We ran binary-encounter-Bethe (BEB) theory on G0W0 levels//ωB97X-D3(BJ) on gaseous CClBr3 (name: tribromochloromethane) (remark: not checked against measurements) and found that its total electron-impact ionization cross section Q_ion(12 eV) is 0.709 Å², its total electron-impact ionization cross section Q_ion(15 eV) is 3.44 Å², its total electron-impact ionization cross section Q_ion(20 eV) is 7.84 Å², its total electron-impact ionization cross section Q_ion(30 eV) is 13.4 Å², its total electron-impact ionization cross section Q_ion(50 eV) is 17.3 Å² and its total electron-impact ionization cross section Q_ion(70 eV) is 17.7 Å².